When the reaction O-La(C5H5)2* + H2O → O-La(C5H5)(OH)* + CpH (co-reactant's ligand exchange; following O-H* + LaCp3 → O-La(C5H5)2* + CpH; the grafted La is bonded to two O and two OH of the surface) on hydroxylated α-cristobalite SiO2(101) (single silanols, 4.9 OH/nm²) (1.63 nm² surface cell) is calculated with transition-state theory on rev-vdW-DF2//r²SCAN+rVV10 (remark: r2SCAN+rVV10 missed its lab check on barriers; a lower path may exist), the log10 surface reaction rate constant (s⁻¹, from the adsorbed state, 300 °C) is 6.7 and the log10 surface reaction rate constant (s⁻¹, from the adsorbed state, 400 °C) is 7.8.
We ran rev-vdW-DF2//r²SCAN+rVV10 on the reaction Ga(CH3)3(g) + H* → Ga(CH3)2* + CH4(g) (exchange with a surface group; the two bonds swap partners) at a surface Ge atom on H-covered Ge(110) (1.36 nm² cell) (remark: not checked against measurements) and found that its surface reaction barrier from the adsorbed reactant, E_act is 0.99 eV, its ΔE‡ measured from the infinitely separated reactants is 0.60 eV, its energy barrier of the reverse surface reaction, from adsorbed products is 1.80 eV and its overall kinetic barrier for reaction and desorption (largest cumulative climb between any state and a later one) is 0.99 eV.
We ran HSE06 ΔSCF on r²SCAN+rVV10 geometries on an N atom (in C2H6N; bonded to 2 C, and to Hf of the surface) of the adsorbed product of the step HfCp(NMe2)3 → Hf(C5H5)(NMe2)2* + NMe2* on clean (-111) face of HfO2 in the monoclinic phase (adsorbed at a surface density of 0.76 × 10¹⁴ per cm²) (remark: not checked against measurements; the product may have lower forms) and found that its N 1s core-level shift (CLS) vs. N bonded to 2 C and Hf in gas-phase CpHf(NMe2)3, averaged over 3 such atoms is -0.74 eV.
When thermal Ir ALD on Ir(100) using (MeCp)Ir(COD) followed by H2O (doses: 10 Pa for 2 s then 100 Pa for 10 s, with 5 s purges, cod: 1,5-cyclooctadiene) is calculated with a mean-field microkinetic model on rev-vdW-DF2 (worse than guessing on published processes) (remark: this model missed its lab check; the model has no sink for the precursor's carbon, so any that stays limits growth; no sign that the precursor is stable; rests on which adsorbates are assumed to crowd each other; the precursor may go on decomposing, so the real window may end far lower; the film may be impure), the maximum ALD window temperature in a 50–400 °C scan is 400 °C.
When P segregated to the coincidence interface between Cu(111) and N-terminated wurtzite AlN(000-1) (substitution at the most compressed Cu site, coverage one solute per 0.72 nm², 13 and 9 surface cells matched, relative rotation 13.9°, AlN strained -2.2% and -2.2%) is calculated with r2SCAN (remark: not checked against measurements; an idealized interface, with no sites tried inside the AlN; the cell's two interfaces act on each other across the thin layer), the segregation energy ΔE_seg from a bulk Cu substitutional site (negative if bound) is -0.39 eV.
We ran RPBE//r²SCAN+rVV10 on the ligand transfer F* + AlCl(CH3)2 → Cl* + AlF(CH3)2, which hands Cl to a top Ga atom (originally bonded to 3 F and 2 O) on fluorinated β-Ga2O3(010), with 11.6 F per nm² (1.37 nm² cell) (remark: not checked against measurements; the ligand ends on another atom; the surface is metastable, as it has a lower form) and found that its ΔE_r from the lowest-energy bound state found to the separated products is 1.04 eV.
We ran HSE06-D3//r²SCAN+rVV10 on MoO2Cl2/GaN(10-10)-(OH,H) with one OH on every top Ga and one H on every top N (molecular adsorption, coverage 1.01 nm⁻²) (remark: not checked against measurements) and found that its adsorption energy (negative if bound) is -1.78 eV.
We ran r²SCAN-D4/SMD//B3LYP-D4 on the Si-H bond of Si(OSiH3)(SiH3)2-H, a model cluster for native silicon oxide, oxidized by aqueous H2O2 with added NH3 (1 mol dm⁻³ preassociated etchant, 3 further water molecules treated explicitly, oxidation in more than one elementary step) (remark: this method missed its lab check; the change with temperature is unreliable) and found that its log₁₀(k_TST/s⁻¹) per bond (80 °C, [preassociated etchant] = 1 M) is 6.5.
When La migration by the vacancy mechanism in zinc-blende AlAs in F-43m (path: the lowest for long-range travel, on Al's site, paired with a vacancy of Al, charge -3) is calculated with r2SCAN (remark: not checked against measurements), the diffusion barrier is 2.46 eV, the activation volume for migration (positive when the barrier increases with pressure) is -5.5 Å^3, the dE_m/dε for in-plane biaxial strain, (001) plane (ε > 0 in tension, min. over orientations) is -28 meV/%, the dE_m/dε for in-plane biaxial strain, (001) plane (ε > 0 in tension, max. over orientations) is 105 meV/%, the minimum strain derivative of the migration barrier over orientations, uniaxial stress along [110] (tensile strain positive) is -47 meV/% and the (∂E_m/∂ε)_max over orientations, uniaxial stress along [110], tension positive is 113 meV/%.
We ran HSE06 ΔSCF on an O atom (bonded to 2 Al at 1.69 to 1.70 Å with an angle of 137°; 3.1 Å from the defect's centre; 1.4 Å into the amorphous Al2O3 from the interface) at an O vacancy (charge 0; 1.0 Å into the amorphous Al2O3 from the interface) in a stack of Al2O3 film on the As-terminated In0.5Ga0.5As(001) substrate (remark: atoms' shifts narrowly missed their lab check; one small model of the interface; the alloy is an ordered stand-in; includes a wider rearrangement of the stack) and found that its defect-induced shift in the O 1s binding energy of the same atom is -1.88 eV.
When one impact of a neutral 50 eV Ar atom on clean (110) surface of molybdenum (angle to normal: 55°, impact parameters: 1.28 Å and 1.59 Å (two top-layer Mo atoms), slab temperature: 0 K, depth origin: topmost host atom, positive downward) is calculated with r²SCAN molecular dynamics (remark: one trajectory, not a mean), the potential energy change at 0.8 fs is -0.03 eV, the potential energy change at 5 fs is -0.03 eV, the potential energy change at 9.2 fs is -0.02 eV, the potential energy change at 13.4 fs is 0.08 eV, the potential energy change at 17.6 fs is 0.35 eV and the potential energy change at 21.8 fs is 0.82 eV.
We ran transition-state theory on r²SCAN+rVV10 on the reaction AsH2C(CH3)3(g) + Cl* → AsHC(CH3)3* + HCl(g) (exchange with a surface group; the molecule's H atom bonds to the surface group's Cl atom, and the rest of the molecule stays on the surface) at a surface Ga atom on otherwise clean GaAs(111)A-2×2 (neighbouring As atom carrying H, lateral cell area 1.66 nm²) (remark: not checked against measurements; the barrier may be largely the molecule's release from another site; the products lie above the transition state) and found that its log10 k_ads→TS (k in s⁻¹) at 400 °C is 1.1, its log10 k_ads→TS (k in s⁻¹) at 550 °C is 3.3 and its log10 k_ads→TS (k in s⁻¹) at 700 °C is 4.8.
When a Cl atom (in Cl4Ta; bonded to Ta, and to W of the surface; one of 3 alike) of reacted TaCl5 (split into Cl4Ta (on W) and Cl (on W)) on adsorbate-free W(110) (adsorbed at a surface density of 0.88 × 10¹⁴ per cm²) is calculated with RPBE ΔSCF on r²SCAN+rVV10 geometries (remark: not checked against measurements; other products may be lower), the ΔE_B(Cl 2p3/2) + Φ(adsorbate-free surface), relative to the average over 5 Cl bonded to Ta in gaseous TaCl5 is -2.18 eV.
When the reaction Fe(HCOO)3* + 3 H* (on O) → Fe vacancy holding 3 H + Fe(HCOO)3(g) at a top Fe atom (originally bonded to 5 O) on clean α-Fe2O3(01-12) surface (surface unit cell of 1.35 nm²) is calculated with r²SCAN+rVV10 (remark: not checked against measurements; a state may be metastable; the last uptake includes an O atom's return to its site), the desorption energy (E_des) of the etch product is 4.55 eV.
When O interstitial at the Σ5 (210)[001] symmetric tilt GB in fcc Cu (0.14 nm² of boundary per O atom, tensile test along the boundary normal at T = 0 K, in-plane lattice constants held fixed, 30-site bicrystal, shortest in-plane dimension 3.6 Å, boundary separation 12 Å) is calculated with r2SCAN (remark: less sure, as a step didn't converge; a rearranged structure's, as it gave way in part first, so it may depend much on the loading steps), the ½(σ_xx + σ_yy) at peak σ_zz, z along the loading normal, tension positive is 8.9 GPa.
When the abstraction reaction Ni(TMEDA)Cl2 + Cl -> Ni(CH3N(CH3)CH2CHN(CH3)CH3)Cl2 + HCl (gas phase) (tmeda: tetramethylethylenediamine) is calculated with ωB97M-V//ωB97X-D3(BJ) (remark: this method missed its lab check on activation energies; spin-contaminated; part of the path wasn't followed, so the barrier may be higher), the enthalpic barrier at 298 K from infinitely separated reactants along the doublet reaction path is -31.6 kJ/mol.
When the band of the O-H stretch of hydrogen-bonded OH bonded to Ga and In (one mode per cell) at the reacting site after the step O-SiH2(NEt2)* + H2O → O-SiH2(OH)* + HNEt2 (earlier: SiH2(NEt2)2 binds at O-H and loses NEt2 as HNEt2) on a-InGaZnO4 terminated by OH at an areal density of 6.9 nm⁻² (1.2 nm² supercell) is calculated with r²SCAN+rVV10 (remark: such values missed their lab check in r2SCAN+rVV10; one small patch, and a learned potential made the glass; the product may have lower forms; rough for a hydrogen-bonded group), the band position with Morse anharmonic correction is 2934 cm-1.
We ran rev-vdW-DF2 on the elementary step SiF2I2* + * → SiF2I* + I* on Mo5Si3(110) with Si termination and found that its length of the breaking Si-I bond in the transition state is 2.79 Å, its magnitude of the imaginary vibrational wavenumber at the saddle point, slab kept rigid is 71 cm-1, its q_Bader(ads) at the TS is -0.22 e and its ΔE_ZPE‡ for the forward reaction is -0.02 eV.
When the decomposition of NbBr5* to NbBr4* + Br* over silicon-terminated NbSi2(10-12) with preadsorbed chlorine (7.8 atoms/nm²) (1.53 nm² surface supercell) is calculated with harmonic transition-state theory on r²SCAN+rVV10//rev-vdW-DF2 (remark: the same calculation in rev-vdW-DF2 missed its lab check on clean surfaces' barriers; the surface itself rearranges; an adsorbed state may be short-lived; the layer has a lower arrangement that the search missed; the layer rearranges into a higher form than its reference, and a lower one may exist; may be too fast, as any rise to the separated fragments isn't counted), the log10 k_fwd (s⁻¹) at 200 °C is 9.1, the log10 k_fwd (s⁻¹) at 300 °C is 9.7 and the log10 k_fwd (s⁻¹) at 400 °C is 10.2.
When (Li, Si)-codoped w-AlN with Li on 12.5% and Si on 25% of cation sites (σ = 0, Al30Si12Li6N48 SQS (one configuration), lowest path found for P reversal of 48 f.u., no constraint on the path) is calculated with PBEsol (remark: not checked against measurements), the polarization reversal barrier is 85.1 meV per formula unit.
When Al on Si's site next to Al on Si's site in β-Si3N4 in P63/m (charge -1, spin 1/2, about Cs symmetry, nucleus: N with 1 Si at 1.73 Å and 2 Al at 1.87 Å, with the most spin) is calculated with HSE06, the p-projected spin magnetization within the atom's PAW sphere is 0.497 electrons.
We ran RPBE ΔSCF on r²SCAN+rVV10 geometries on a surface Ta atom (bonded to 10 Ta, and to Ru of the adsorbate; level with the adsorbate-free surface's top heavy atom; one of 2 alike) beside the adsorbed product of the step RuCp2 → Ru(C5H5)* + C5H5* on adsorbate-free Ta(110) (adsorbed at a surface density of 0.81 × 10¹⁴ per cm²) (remark: its lab check passed, but had no case like this; the product may have lower forms) and found that its E_B(Ta 4f7/2) (E_F = 0, calibrated to one experimental line) is 21.82 eV and its Ta 4f7/2 chemical shift referenced to the substrate's own Ta 4f7/2 line is 0.25 eV.
We ran r²SCAN on HSE06 geometries on a La–vacancy defect pair (La_{Hf}–V_{O}) in tetragonal HfO4Si in I41/amd (q = 0, S = 1/2, approximate Cs symmetry) (remark: this charge is never the stable one) and found that its total hafnium spin population is 0.06 electrons, its total lanthanum spin population is 0.08 electrons, its total oxygen spin population is 0.32 electrons and its total silicon spin population is 0.55 electrons.
When gaseous CoI2 (name: cobalt diiodide) is calculated with binary-encounter-Bethe (BEB) theory on G0W0 levels//ωB97X-D3(BJ) (remark: not checked against measurements), the total electron ionization (EI) cross-section maximum is 13.8 Å² and the electron ionization (EI) cross-section peak energy is 60 eV.
We ran r²SCAN-D4/SMD//B3LYP-D4 on the aqueous cleavage of the Si-N bond of SiF3-N(CH3)2 (a cluster model of SiCN) by F⁻ (3 further explicit waters, etchant at 1 mol/L, associative path) (remark: this method missed its lab check; in ωB97M-V/SMD it lies below a neighboring minimum, so is no barrier from that side) and found that its ΔG‡(TS1) vs. separated reactants (Si–F formation, 25 °C) is 32.8 kJ/mol, its Gibbs free energy change ΔG on going from the separated reactants to the second TS (Si–O bond formation) at 25 °C is 6.9 kJ/mol and its Gibbs free energy of TS3 (3 H transfers) relative to the separated reactants at 25 °C is -4.8 kJ/mol.
We ran r2SCAN on N_O + H near the a-Al2O3/bixbyite-In2O3(001) interface (in bixbyite In2O3, 7.2 Å from interface 1) (remark: one site in one model; a metastable level in HSE06; the passivant doesn't stay bonded at the defect; a nearby site is lower; a lower state of another sort isn't counted; includes a wider rearrangement of the stack; an unsure charge correction; its depth differs with its charge; the same calculation in HSE06 missed its lab check) and found that its charge-transition level (+5/+4) above the valence band edge of bixbyite In2O3 is 1.51 eV.
We ran r2SCAN on an As–F defect pair (As_{Si}–F_{i}) in c-Si (total spin moment of 0 μB in the +2 charge state and 1 μB in the +1 charge state) (remark: one charge is never the lowest (negative U); the pair isn't bound at some charges; such energies were too low in their lab check) and found that its vertical absorption energy for exciting an electron from the defect at charge +1 to the conduction band is 0.54 eV and its vertical emission energy for radiative capture of a hole by the defect in charge state +1 is 0.24 eV.
When interstitial Br diffusion in trigonal Ta2N (tantalum nitride) in P-31m (transport along [001], the axis of lowest mobility) is calculated with r²SCAN+rVV10 + harmonic transition-state theory on rescaled r²SCAN geometries and vibrations (remark: not checked against measurements; the lowest interstitial has a host atom off its site, which may take a high barrier to reach; in the undisturbed crystal it would dissolve less, bind to vacancies more strongly and perhaps move faster; the small cell strains the interstitial, raising its energy; the small cell strains the saddle, raising its energy; most of the impurity would be trapped at vacancies, so a measured diffusivity would be lower; reaching this path from the most stable site may cost more), the log₁₀[D(100 °C)/(m² s⁻¹)] is -38.6, the log₁₀[D(400 °C)/(m² s⁻¹)] is -24.5, the log₁₀[D(800 °C)/(m² s⁻¹)] is -18.0, the activation energy for diffusion from the Arrhenius slope at 400 °C is 2.34 eV and the base-10 logarithm of the Arrhenius prefactor for diffusion in m²/s at 400 °C is -7.0.
We ran LDA + Kubo-Greenwood on PBEsol geometries on Ni36Al54O10 in amorphous form (melt-quenched, static structure) (remark: the same calculation in r2SCAN missed its lab check on glasses; its elements have begun to separate, so it may depend on the cell's size; a learned potential made the glass) and found that its ρ(T → 0) is 156 uOhm cm.
We ran HSE06-D3//r²SCAN+rVV10 on Cl2 on fluorinated r-TiO2(110) with terminal and bridging F densities of 5.2 and 5.2 nm⁻² (molecular adsorption, coverage 0.87 nm⁻²) (remark: not checked against measurements; depends on the slab's thickness; the surface is metastable, as it has a lower form) and found that its adsorption energy (negative if bound) is -0.31 eV.
We ran ωB97M-V/SMD//B3LYP-D4 on splitting of Si(CH3)2(OH)–OSi(OH)3 (a cluster mimicking low-k organosilica) at the Si–O bond by HF2⁻ under aqueous conditions (extra explicit waters: 3, etchant: 1 M, mechanism: associative) (remark: this method missed its lab check; a lower path may exist; rough, as its top isn't a saddle) and found that its electronic part (gas phase) of the Gibbs activation barrier at 25 °C is -109.5 kJ/mol, its continuum solvation correction ΔΔG_solv to the free-energy barrier at 25 °C is 96.1 kJ/mol, its zero-point energy contribution to the Gibbs free energy of activation at 25 °C is 22.7 kJ/mol, its finite-temperature enthalpy correction to the Gibbs free energy barrier (without ZPVE) at 25 °C is -8.5 kJ/mol and its entropic barrier −TΔS‡ at 25 °C is 73.7 kJ/mol.
When hexagonal wurtzite Al0.67Sc0.33N with a cation-site Si fraction of 8.33% and an anion-site C fraction of 8.33% (σ = 0, Al28Sc16Si4C4N44 SQS (one configuration), lowest path found for P reversal of 48 f.u., no constraint on the path) is calculated with r2SCAN (remark: not checked against measurements), the polarization reversal barrier is 62.0 meV per formula unit.